DFT results

Compound  Space group  Method  Remark  Enthalpy of formation [eV atom⁻¹]
mercury magnesium sulfide Hg2Mg5S7  I-4m2, tetragonal  DFT-r2SCAN  -  -1.2
Sc5SbBi4  Immm, orthorhombic  PET-OMat-S (machine-learned potential)  -  -0.7
MnRuBr6  C2/m  r²SCAN+rVV10  -  -0.9
intermetallic Rh4CuAl5  P4/mmm, tetragonal  LAK  doubtful: it includes the strain energy of another functional's geometry  -0.9
intermetallic Sr4Mg5La  P4/mmm, tetragonal  optB88-vdW  doubtful: it includes the strain energy of another functional's geometry  -0.1
Au5Cu4Ge2Sb  P3m1, trigonal  DFT-HSE06  doubtful: it includes the strain energy of another functional's geometry  0.1
intermetallic Au2CuIn  Fm-3m, cubic  DFT-PBEsol  -  -0.1
intermetallic FeMnNi3  Imm2, orthorhombic  DFT-r2SCAN  doubtful: it relaxed to a cell whose proportions differ from the given one's by over 8%  -0.1
intermetallic VZnGa  P6_3/mmc, hexagonal  PET-OMat-S (machine-learned potential)  -  0.0
intermetallic CoCuAl3  I4mm, tetragonal  RPA@r²SCAN  -  -0.2
strontium nickel iodide Sr2NiI  P2_1/m, monoclinic  PET-OMat-S (machine-learned potential)  -  -0.7
BaPb2Ta2O8  R3m  OFR2  -  -2.4
iron silicide Fe5Si  P-62m, hexagonal  DFT-PBEsol  -  -0.2
intermetallic SrCu  P6_3/mmc, hexagonal  PET-OMAD-S (machine-learned potential)  -  -0.1
strontium titanium osmium oxide Sr2TiOsO6  Fm-3m, cubic  DFT-HSE06  -  -2.5
calcium tin fluoride CaSnF6  Fm-3m, cubic  LAK  doubtful: it includes the strain energy of another functional's geometry  -3.4